DFT (PBEsol) run on Ca2SnO4 (Pbam), Ga substituting for Sn, 1 in 8 finished: ΔE_sub = 2.19 eV
MACE-MPA-0 (machine-learned potential) run on Zn₂Cd₅S₆Se (R3m, No. 160), neutral zinc-on-cadmium antisite defect (site 3 of 5), 42-atom simulation cell, with respect to the elemental phases finished: ΔEf = -0.29 eV
BEEF-vdW run on Zr2VTe4 (C2/m), (110) surface, 11.2 Å film (remark: doubtful: it includes the strain energy of another functional's geometry) finished: surface formation energy = 0.66 J m-2
DFT-LDA run on RhCaN (P4₂/mmc, No. 131), manganese substituting for rhodium, substituted fraction x = 1/8 (remark: doubtful: it includes the strain energy of another functional's geometry) finished: ΔE_sub = 0.34 eV
N12-SX run on CaAg2S2 (P-3m1), (11-20) surface, 10.3 Å film finished: theoretical Eg^dir = 1.934 eV
HISS run on PtSnO₄ (Cmmm, No. 65) finished: theoretical band-gap energy = 2.76 eV
r2SCAN meta-GGA run on Ni5Si3 (P63/mcm), Fe substituting for Ni (8-fold site), 1 in 20 finished: a-axis lattice constant = 6.621 Å, unit cell dimension c = 4.676 Å, mean distance between the dopant and its 8 nearest neighbours = 2.340 Å, lattice volume change on a per-atom basis = -0.153 %
mBEEF run on AlGaFe (I4mm, No. 107), neutral aluminum-on-iron antisite defect, supercell of 27 atoms (remark: doubtful) finished: total spin magnetic moment of the cell = 0.101 μ_B, largest local spin magnetic moment μ_spin = 1.150 μ_B
r2SCAN meta-GGA run on PtZr₂Ge₂ (C2/m, No. 12) finished: bulk modulus = 155 GPa
DFT (PBEsol) run on HfY₂P₃ (I4/mmm, No. 139) finished: DOS near EF (about ±0.2 eV) = 0.242 states/eV per atom, Voigt–Reuss–Hill shear modulus = 73.92 GPa, Young's modulus E in the Hill approximation = 181.2 GPa, second-order elastic constant C11 = 200.5 GPa, second-order elastic constant C12 = 98.62 GPa, second-order elastic constant C13 = 28.25 GPa
r2SCAN+rVV10 run on Co8Pt (I4/mmm) finished: DOS near EF (about ±0.4 eV) = 0.795 states/eV per atom, spin polarization ratio near the Fermi energy = -66.23 %, largest local spin magnetic moment μ_spin = 1.995 μ_B
optPBE-vdW run on NiMo₉Si₆ (C2, No. 5), neutral nickel-on-molybdenum antisite defect (6-fold site), 32-atom simulation cell, with respect to the elemental phases (remark: doubtful: it includes the strain energy of another functional's geometry) finished: ΔEf = -1.05 eV
DFT (PBEsol) run on gamma′-Co₃Ti (remark: doubtful: the cells may be in different spin or electronic states, so their differences needn't come from the stated change) finished: spin polarization ratio near the Fermi energy = -13.68 %, largest local spin magnetic moment μ_spin = 0.265 μ_B
DFT (PBEsol) run on ilmenite-type ZnTiO3 (R-3), Ir substituting for Zn, 1 in 14 finished: total spin magnetic moment of the cell = 1 μ_B, largest local spin magnetic moment μ_spin = 0.094 μ_B
DFT (PBEsol) run on Ga₃NbZr₄ (I4/mcm, No. 140), (101) surface plane, film thickness 7.0 Å finished: DOS near EF (about ±0.2 eV) = 1.139 states/eV per atom
OFR2 run on Ga₄N₃As (Cm, No. 8), magnesium substituting for gallium (next to 3 N), substituted fraction x = 1/16 finished: DOS near EF (about ±0.4 eV) = 0.063 states/eV per atom
r2SCAN meta-GGA run on SnCsSb (P6₃mc, No. 186), bismuth substituting for antimony, substituted fraction x = 1/8 finished: theoretical widest DOS gap near the Fermi level EF = 0.375 eV, theoretical E_gap (HOMO-LUMO) = 0.375 eV
rMS-RPBEl run on Sn₅Ge₃Si₄ (Pm, No. 6), bismuth substituting for tin (site 5 of 5), substituted fraction x = 1/10 finished: DOS near EF (about ±0.4 eV) = 0.186 states/eV per atom
r2SCAN meta-GGA run on ZrTeS₄, neutral tellurium-on-zirconium antisite defect in a sheet, supercell of 36 atoms finished: VBM depth below vacuum = 6.28 eV
HSE06 hybrid DFT run on Ti2CoIrAs2 (P-4m2) finished: volumetric mass density = 8.860 g/cm3, mean nearest-neighbour distance = 2.440 Å, avg. distance from Ir to its 8 NNs = 2.523 Å, avg. distance from Co to its 8 NNs = 2.424 Å
r2SCAN meta-GGA run on CoCuS₂, slab cut parallel to the (112̄0) plane, around 12 Å in thickness, indices relative to the ordered structure's axes, outermost Co exchanged for Ni finished: work function = 5.40 eV
vdW-DF-cx run on kieserite-type H₂CoSO₅, nitrogen substituting for oxygen (next to 1 H and 1 S), 5% N substitution finished: theoretical E_gap (HOMO-LUMO) = 0.000 eV
DFT (PBEsol) run on PtRhMo (I4mm, No. 107) finished: second-order elastic constant C13 = 210.7 GPa, second-order elastic constant C33 = 451.9 GPa, second-order elastic constant C44 = 158.8 GPa, isotropic Poisson ratio (VRH) = 0.288, longitudinal sound velocity vl (polycrystalline) = 5.603 km s⁻¹, isotropic aggregate VS = 3.055 km s⁻¹
r2SCAN meta-GGA run on ZnCdSiGeAs₄ (I4̄, No. 82) finished: Voigt–Reuss–Hill shear modulus = 38.71 GPa, Young's modulus E in the Hill approximation = 97.91 GPa, second-order elastic constant C11 = 106.4 GPa, second-order elastic constant C12 = 49.76 GPa, second-order elastic constant C13 = 52.83 GPa, second-order elastic constant C33 = 100.0 GPa